Calculations on Si3O6S (Cm, No. 8) with r2SCAN+rVV10 yield a calculated density of 1.79 g/cm^3, an energy above the lowest-energy combination of other phases of 65 meV/atom and a cohesive energy of 6.15 eV/atom.
Calculations on Se8S (C2, No. 5) with r²SCAN yield a calculated density of 4.20 g/cm^3 and an energy above the lowest-energy combination of other phases of 15 meV/atom.
Calculations on Cu2MoO4 (P4/nbm, No. 125) with r2SCAN+U yield an atomic volume of 13.4 Å3/atom.
With r2SCAN+rVV10, we obtain for CdInGaSnP4 (P222, No. 16) an atomic volume of 23.9 Å3/atom.
Calculations on KNbMo2Si6N12 (R32) with r²SCAN yield a modulus of elasticity in shear of 60 GPa and a Young's modulus (Y) of 154 GPa.
Calculations on Sc3ZrH4S2 (P3m1) with phonons alone in r2SCAN, at 300 K yield a r2SCAN electron mean free path at 300 K of 6.4 nm.
With HSE06+D3, we obtain for Al2GeTe4 (R-3m, No. 166) a computed energy band gap of 0.92 eV.
Calculations on Ca4SbBr5 (P2/m, No. 10) with r2SCAN+rVV10 yield a computed energy band gap of 1.66 eV.